Calculated properties

r²SCAN+rVV10 run on clean Si(001)-2×1, strained by −3.0% in its plane, reaction PH3(g) → PH2* + H* (dissociative adsorption) at the two atoms of one dimer (bare Si and bare Si), 2.22 nm² cell finished: P-Si bond length of the newly formed bond in the product = 2.27 Å, H-Si bond length of the newly formed bond in the product = 1.49 Å
r²SCAN+rVV10 run on otherwise hydrogen-terminated 4H-SiC(0001) surface with steps one bilayer high, reaction PH3(g) → PH2* + H* (dissociative adsorption; PH2 goes to the Si atom and H to the C atom) at an atom of a step's edge and the lower terrace's nearest (bare C and bare Si), 2.62 nm² slab cell finished: P-Si bond length of the newly formed bond in the product = 2.31 Å, H-C bond length of the newly formed bond in the product = 1.10 Å
r²SCAN+rVV10 run on clean Si(001)-(2×1) with a single subsurface As dopant atom just under the site, reaction PH3(g) → PH2* + H* (dissociative adsorption) at the two atoms of one dimer (bare Si and bare Si), 2.36 nm² slab cell finished: P-Si bond length of the newly formed bond in the product = 2.27 Å, H-Si bond length of the newly formed bond in the product = 1.49 Å
r²SCAN+rVV10 run on adsorbate-free Si(001)-(2×1), reaction PH3(g) → PH2* + H* (dissociative adsorption; PH2 goes to the Si atom and H to the Sn atom) at the two atoms of one dimer (bare Si and bare Sn), 2.36 nm² slab cell finished: P-Si bond length of the newly formed bond in the product = 2.27 Å, H-Sn bond length of the newly formed bond in the product = 1.72 Å